DFT results

PBEsol0 gives tin carbide (space group #156) (biaxial ε∥ = +1.6%, (0001) plane) a calculated band gap of 2.03 eV.
PET-MAD-S 1.6 (machine-learned potential) gives B3N2P (space group #119) (biaxial ε∥ = +1.5%, (110) plane) a strain energy per atom of 6.646 meV atom⁻¹ and a half-trace of the in-plane stress tensor (compression negative) of 9.120 GPa.
HSE06 gives Zr3Sc3Ru2Rh4 (space group #139) a cell volume per atom of 16.9 A^3/atom.
HSE12s gives Hf2InN (space group #166) a calculated band gap of 0.00 eV.
HISS gives Zr5Hg (space group #123) (at the lattice parameters of Zr5Zn) (remark: without LO-TO splitting) a maximum zone-center phonon frequency (no LO-TO splitting) of 213 cm⁻¹.
PET-OMat-S (machine-learned potential) gives TiRh4Zn2Ge (space group #123) a Hill-averaged shear modulus GH of 68.43 GPa, a VRH Young's modulus of 182.9 GPa, an elastic constant C11 of 287.1 GPa, an elastic constant C12 of 112.3 GPa, an elastic constant C13 of 156.7 GPa and an elastic constant C33 of 250.1 GPa.
r²SCAN0 gives Cu2HgGeSSe3 (space group #8) (under 2 GPa) a cell volume per atom of 21.6 A^3/atom.
LAK predicts that AgS2 (space group #205) has a DOS near EF (about ±0.4 eV) of 0.464 states/eV per atom.
r2SCAN predicts that K2PtSe2 (space group #71) (strained +2.25% in shear between [100] and [010]) has a static relative permittivity of 9.1.
r²SCAN+rVV10 gives YZr3Co6Al2 (space group #160) a cell volume per atom of 14.4 A^3/atom.
TPSS gives TaWMo2P4 (space group Amm2) a DOS near EF (about ±0.2 eV) of 0.379 states/eV per atom.
PBEsol predicts that CdZnTe2 (space group P3m1) has an energy relative to the R3m phase of 4.74 meV atom⁻¹.